[HSE06 ΔSCF on r²SCAN+rVV10 geometries] (2×1)-reconstructed Si(100) surface with one Si–OH and one Si–H per dimer, all Si–OH on the same side of the row, F atom (in F2Si; bonded to Si; one of 2 alike) of reacted SiF2 (turned into F2HOSi (with OH from the slab, on Si)), coverage 0.85 per nm² (remark: not checked against measurements; the surface is metastable, as it has a lower form; other products may be lower): F 1s core-level shift (CLS) from the line of F bound to Si in gas-phase SiF2 = -2.41 eV
[r²SCAN ΔSCF] hafnium silicate (HfSiO4) [I41/amd], V_Hf-F_O associate, charge -3, atom: F with 1 Si at 1.62 Å and 1 Hf at 2.40 Å, part of the defect (remark: such values missed their lab check, which had only other elements): F 1s core-level binding energy shift relative to substitutional F on the O site in charge state +1 = -2.21 eV, F 1s BE shift due to initial-state effects, relative to the F-on-O defect at q = +1 = -2.31 eV, final-state relaxation contribution to the F 1s BE shift (reference: F on the O sublattice at charge +1) = 0.10 eV
[RPBE ΔSCF on r²SCAN+rVV10 geometries] pristine rhodium (111) substrate, F atom (bonded to C; F-C 1.38 Å; one of 2 alike) of intact adsorbed hexafluorobutadiene, coverage 1.01 per nm² (remark: not checked against measurements): ΔEB(F 1s) + Φ(adsorbate-free surface), relative to gaseous C4F6 F bonded to C at 1.35 Å = -3.87 eV
[PBEsol ΔSCF on r²SCAN+rVV10 geometries] pristine tungsten (110) substrate, F atom (bonded to W; F-W 1.87 Å) of intact adsorbed WF6, coverage 0.88 per nm² (remark: not checked against measurements; at best metastable, as a reacted form is lower; a charge-transfer final state, so the main line may lie higher): F 1s binding energy shift relative to F bonded to W in gas-phase WF6 (work function of the adsorbate-free surface added) = -4.43 eV
[r²SCAN ΔSCF on r²SCAN+rVV10 geometries] bare Ge(100), with buckled dimers (p(2×2)), F atom (in F4W; bonded to W; F-W 1.84 Å; one of 2 alike) of the adsorbed product of the step WF5* → WF4* + F* (earlier: WF6 dissociates at its bond to F), coverage 0.78 per nm² (remark: not checked against measurements; the product may have lower forms; less sure, as electrons probably drifted into a level that the hole pulls down): F 1s core-level shift (CLS) from the line of F bound to W in gas-phase WF6 = -3.88 eV, core-hole screening part of the F 1s CLS relative to F bonded to W in an isolated WF6 molecule = -2.42 eV
[HSE06 ΔSCF on r²SCAN+rVV10 geometries] clean hexagonal La2O3(0001), F atom (in F4S; bonded to S; F-S 1.63 Å) of reacted SF6 (split into F4S (on La) and 2 × F (on La)), coverage 0.83 per nm² (remark: not checked against measurements; other products may be lower; a little less sure, as it converged slowly): F 1s core-level shift (CLS) from the line of F bound to S in gas-phase SF6 = -3.14 eV
[r²SCAN ΔSCF on r²SCAN+rVV10 geometries] TiN(111), with a full layer of O in the places of the next N, and H on one O in three, F atom (bonded to Ti of the surface; accepting an H bond from O) of reacted ClF3 (split into Cl (on Ti), 2 × F (on Ti) and HF (with H from the slab, with no bond to the surface)), coverage 1.08 per nm² (remark: not checked against measurements; an idealized termination; other products may be lower): ΔEB(F 1s) + Φ(adsorbate-free surface), relative to the average over 3 F bonded to Cl in gaseous ClF3 = -5.16 eV, initial-state part of the F 1s shift (relative to F bonded to Cl in gaseous ClF3, a mean over 3 such atoms, after adding the adsorbate-free surface's work function) = -2.81 eV, final-state (screening) part of the F 1s shift (relative to F bonded to Cl in gaseous ClF3, a mean over 3 such atoms, after adding the adsorbate-free surface's work function) = -2.35 eV
[HSE06 ΔSCF on r²SCAN geometries] α-alumina [R-3c], La_Al-F_O associate, charge +1, atom: F with 3 Al at 1.92 to 2.17 Å and 1 La at 2.57 Å, part of the defect (remark: such values missed their lab check, which had only other elements): F 1s core-level binding energy shift relative to substitutional F on the O site in charge state +1 = -0.42 eV
[HSE06 ΔSCF on r²SCAN+rVV10 geometries] pristine InP (110) facet, F atom (bonded to P of the surface) of reacted SF6 (split into F3S (with no bond to the surface), 2 × F (on In) and F (on P)), coverage 0.68 per nm² (remark: not checked against measurements; other products may be lower): F 1s core-level shift (CLS) from the line of F bound to S in gas-phase SF6 = -4.17 eV
[r²SCAN ΔSCF on r²SCAN+rVV10 geometries] hydroxyl-covered monoclinic HfO2(-111) with OH densities of 2.3 nm⁻² (terminal) and 2.3 nm⁻² (bridging), F atom (bonded to C, and to Hf of the surface) of intact adsorbed CH2F2, coverage 0.76 per nm² (remark: not checked against measurements): F 1s core-level shift (CLS) from the line of F bound to C in gas-phase CH2F2 = -0.72 eV, F 1s CLS in the initial-state approximation, relative to F bonded to C in isolated CH2F2 molecules = 1.17 eV, core-hole screening part of the F 1s CLS relative to F bonded to C in an isolated CH2F2 molecule = -1.89 eV
[HSE06 ΔSCF on r²SCAN geometries] 4H-silicon carbide, F_i-Al_Si associate, 4H polytype, charge 0, on the Si site with 4 C at 1.88 to 1.89 Å, atom: F with 1 C at 1.46 Å and 1 Al at 1.72 Å, part of the defect (remark: such values missed their lab check, which had only other elements): F 1s core-level binding energy shift relative to substitutional F on the C site in charge state +1 = -0.41 eV
[r²SCAN ΔSCF on r²SCAN+rVV10 geometries] pristine (0001) facet of β-phase Si3N4, F atom (bonded to N; one of 3 alike) of intact adsorbed NF3, coverage 0.67 per nm² (remark: not checked against measurements; the surface is metastable, as it has a lower form; at best metastable, as a reacted form is lower; less sure, as electrons probably drifted into a level that the hole pulls down): F 1s core-level shift (CLS) from the line of F bound to N in gas-phase NF3 = -0.84 eV, core-hole screening part of the F 1s CLS relative to F bonded to N in an isolated NF3 molecule = -2.42 eV
[PBEsol ΔSCF on r²SCAN+rVV10 geometries] Ru(0001), with a quarter layer of O in hcp hollows (2×2), F atom (in C4F5; bonded to C; F-C 1.31 Å) of reacted hexafluorobutadiene (split into F (on Ru) and C4F5 (on O and Ru)), coverage 0.99 per nm² (remark: not checked against measurements; other products may be lower): ΔEB(F 1s) + Φ(adsorbate-free surface), relative to gaseous C4F6 F bonded to C at 1.31 Å = -2.74 eV
[PBEsol ΔSCF on r²SCAN+rVV10 geometries] bare TiO2 anatase (101) surface, F atom (in F3Si; bonded to Si; one of 2 alike) of reacted SiF4 (split into F3Si (on O and Ti) and F (on Ti)), coverage 0.86 per nm² (remark: not checked against measurements; other products may be lower): F 1s core-level shift (CLS) from the line of F bound to Si in gas-phase SiF4 = -2.10 eV
[PBEsol ΔSCF on r²SCAN+rVV10 geometries] dried non-crystalline SiO2 with strained, surface-exposed Si and free OH at an areal density of 1.4 nm⁻², F atom (bonded to Si of the surface; one of 2 alike) of reacted ClF3 (split into ClFO (with O from the slab, with no bond to the surface) and 2 × F (on Si)), coverage 0.69 per nm² (remark: not checked against measurements; one small patch, and a learned potential made the glass; the surface is metastable, as it has a lower form; other products may be lower): F 1s core-electron binding-energy shift relative to molecular ClF3 in the gas phase, F bound to Cl, mean over 3 atoms = -0.74 eV
[RPBE ΔSCF on r²SCAN+rVV10 geometries] bare Pt(111), F atom (bonded to Pt of the surface; one of 2 alike) of reacted F2 (split into 2 × F (on Pt)), coverage 0.94 per nm² (remark: not checked against measurements; other products may be lower): F 1s XPS BE shift (ref. F bonded to F in F2 gas, adsorbate-free surface WF added) = -9.76 eV